AlSb (aluminium antimonide) [F4̄3m], Li_{Al} defect / DD-RSH-CAM (remark: spin-orbit coupling matters here, and is left out; may be too deep; a less sure level) / (-/2-) double acceptor level above the valence band: 0.66 eV / (-/2-) double acceptor level below the conduction band: 1.13 eV
Zn₇MgSe₈ [F4̄3m], Br_{Se} defect, ordered alloy, 16e site, 3 Zn + 1 Mg neighbours at a mean 2.47 Å / DD-RSH-CAM + a hydrogenic model with r²SCAN's band mass (remark: this method missed its lab check) / (+/0) donor level above the valence band: 3.18 eV / donor ionization energy (+/0): 0.02 eV
Al8SbAs7 [F-43m], Bi on Al's site, an ordered alloy, on the 16e site with 4 As neighbours at a mean 2.48 Å / DD-RSH-CAM (remark: spin-orbit coupling matters here, and is left out) / (+/0) donor level above the valence band: 0.81 eV / donor ionization energy (+/0): 0.97 eV
single interstitial Mo atom in a-ZrO₂, average of the lowest-energy sites of the cells / HSE06 on r²SCAN geometries (remark: not checked against measurements; a learned potential made the glass; charge or spin leaves the guest in some cells) / (3+/2+) triple donor level above the valence band: 3.87 eV
S-site Si in free-standing GaS single layer / r²SCAN+rVV10 with spin–orbit coupling (remark: such values missed their lab check) / acceptor ionization energy (0/-): 1.75 eV / (0/-) acceptor level below the conduction band: 1.05 eV / (0/-1) transition level referenced to vacuum: -4.74 eV / (-/2-) double acceptor level above the valence band: 2.96 eV / (-/2-) double acceptor level below the conduction band: -0.16 eV / (-1/-2) transition level referenced to vacuum: -3.53 eV
C-type yttrium sesquioxide, Cu_{Y} defect, yttrium site having 6 oxygen neighbours, mean distance 2.28 Å, excess of spin-up over spin-down worth 2 μB at charge +2 and 1 μB at charge +1 / r2SCAN (remark: the same atoms are lower as another defect; the spin is unsure; one charge would lose its carrier to a band; the host itself traps this carrier about as well; this method missed its lab check) / (2+/+) double donor level above the valence band: -0.23 eV / (2+/+) double donor level below the conduction band: 4.91 eV
wurtzite aluminium nitride, Sc_{Al}-Si_{Al} associate, most favourable atomic arrangement for each defect charge / HSE06 (remark: not checked against measurements) / acceptor ionization energy (0/-): 5.28 eV / dε(0/-1)/dP, referenced to the VBM: 18 meV/GPa / pressure derivative of the (0/-1) level depth below the conduction-band minimum: 25 meV/GPa
single interstitial Ag atom in a-Al₃O₃N, average of the lowest-energy sites of the cells / PBEsol on r²SCAN geometries (remark: not checked against measurements; a learned potential made the glass) / (+/-) transition level above the valence band: 2.45 eV
diamond cubic elemental silicon [Fd3̄m], Pt_{Si}-Naᵢ associate, most favourable atomic arrangement for each defect charge / r2SCAN (remark: the spin is unsure) / acceptor ionization energy (0/-): 0.71 eV / dε(0/-1)/dP, referenced to the VBM: -3 meV/GPa / pressure derivative of the (0/-1) level depth below the conduction-band minimum: -14 meV/GPa
adsorbed Al atom on suspended monolayer GeS with the puckered, black-phosphorus-like structure / r²SCAN+rVV10 with spin–orbit coupling (remark: such values missed their lab check) / (2+/+) double donor level above the valence band: -0.78 eV / (2+/+) double donor level below the conduction band: 2.73 eV / (+2/+1) transition level referenced to vacuum: -6.11 eV
extra barium atom in porous organosilicate glass (SiCOH) with a 2:3 methyl-to-Si ratio, average of the lowest-energy sites of the cells / r2SCAN (remark: not checked against measurements; the glass is a bond-switching model) / (2+/0) transition level above the valence band: 3.80 eV
alpha-quartz silicon(IV) oxide, Mg_{Si}-P_{Si} associate, most favourable atomic arrangement for each defect charge / DD-r²SCAN (remark: its two charges lie on unlike sites or axes; not checked against measurements) / acceptor ionization energy (0/-): 4.03 eV / dε(0/-1)/dP, referenced to the VBM: 0 meV/GPa / pressure derivative of the (0/-1) level depth below the conduction-band minimum: 129 meV/GPa
AlInP₂ [P4̄m2], Bi_{P} defect / r²SCAN with HSE06 band edges (remark: not converged with the cell's size; spin-orbit coupling matters here, and is left out) / (+/0) donor level above the valence band: 0.32 eV / donor ionization energy (+/0): 1.94 eV
zircon-type hafnium(IV) silicate, P_{Si}-P_{Si} associate, most favourable atomic arrangement for each defect charge / r2SCAN (remark: the pair may not be bound; not checked against measurements) / (2+/0) transition level above the valence band: 4.60 eV / dε(+2/0)/dP, referenced to the VBM: 17 meV/GPa / pressure derivative of the (+2/0) level depth below the conduction-band minimum: 8 meV/GPa
tetragonal perovskite barium metatitanate, Br_{O} defect, substitutional site 1b, coordination number 2 with Ti ligands, mean bond length at the site 2.05 Å / HSE06 (remark: the perfect host is probably unstable at 0 K; the host's gap is unsure; this method missed its lab check) / (+/0) donor level above the valence band: 3.20 eV / donor ionization energy (+/0): 0.15 eV
single interstitial Co atom in a-ZrO₂, average of the lowest-energy sites of the cells / r²SCAN+rVV10 on r²SCAN geometries (remark: not checked against measurements; a learned potential made the glass) / (3+/2+) triple donor level above the valence band: 1.03 eV / (2+/+) double donor level above the valence band: 2.79 eV
Ge₄Se₃S [P1̄], Bi_{Se} defect, chemically ordered alloy, 2i site, 3 Ge neighbors, mean bond length 2.57 Å / DD-RSH-CAM (remark: spin-orbit coupling matters here, and is left out; may be too deep; a charge may not be stable; a less sure level; this method missed its lab check) / (+/0) donor level above the valence band: 0.30 eV / donor ionization energy (+/0): 1.11 eV
3C-carborundum [F4̄3m], Al_{Si}-B_{C} associate, most favourable atomic arrangement for each defect charge / r2SCAN (remark: the pair may not be bound; not checked against measurements) / (-/2-) double acceptor level above the valence band: 1.70 eV / dε(-1/-2)/dP, referenced to the VBM: 4 meV/GPa / pressure derivative of the (-1/-2) level depth below the conduction-band minimum: -7 meV/GPa
HfZrO₄ (hafnium zirconate) [Pc], Mg_{Hf}-Ta_{Hf} associate, alloy with ordered site occupancies, energetically preferred defect structure taken separately for each charge / r2SCAN (remark: not checked against measurements) / acceptor ionization energy (0/-): 0.26 eV / dε(0/-1)/dP, referenced to the VBM: 4 meV/GPa / pressure derivative of the (0/-1) level depth below the conduction-band minimum: 9 meV/GPa
β-gallium sesquioxide, Ir_{Ga} defect, most favourable atomic arrangement for each defect charge / r2SCAN (remark: not checked against measurements) / (2+/+) double donor level above the valence band: 0.50 eV / dε(+2/+1)/dP, referenced to the VBM: -2 meV/GPa / pressure derivative of the (+2/+1) level depth below the conduction-band minimum: 47 meV/GPa
antimonselite (diantimony triselenide), Asᵢ defect / HSE06 (remark: a lower state may be missing; a charge may not be stable; this method missed its lab check) / (-/3-) transition level above the valence band: 1.32 eV / (-/3-) transition level below the conduction band: 0.12 eV
substitutional Fe on the Te site in freestanding 2H-MoTe₂ monolayer / rev-vdW-DF2 (remark: such values missed their lab check) / (+/0) donor level above the valence band: 0.30 eV / donor ionization energy (+/0): 0.80 eV / (+1/0) transition level referenced to vacuum: -4.78 eV / acceptor ionization energy (0/-): 1.00 eV / (0/-) acceptor level below the conduction band: 0.11 eV / (0/-1) transition level referenced to vacuum: -4.08 eV
diamond-cubic Ge [Fd-3m], I on Ge's site / HSE06 (remark: an unsure finite-size correction; spin-orbit coupling matters here, and is left out; a charge may not be stable; this method missed its lab check) / acceptor ionization energy (0/-): 0.74 eV / (0/-) acceptor level below the conduction band: 0.02 eV
Al₇GaN₈ [Cm], Re_{Al} defect, ordered alloy, Wyckoff position 4b, coordinated by 4 N at an average distance of 1.89 Å / HSE06 (remark: spin-orbit coupling matters here, and is left out; less sure for a partly filled d or f shell; a charge may not be stable; the host's gap may be too narrow) / (4+/3+) transition level above the valence band: 0.04 eV / (4+/3+) transition level below the conduction band: 5.19 eV